Simulation summary

| formula | space group | system | theory | conduction band minimum below the vacuum level [eV] |
|---|---|---|---|---|
| C7H7NO5U(0 1 -2) surface | P-1 | terminated by H (out of O2H3) over O2H2 (out of O2H3) and C, from the bulk band edges | DFT-HSE06 | 3.4 |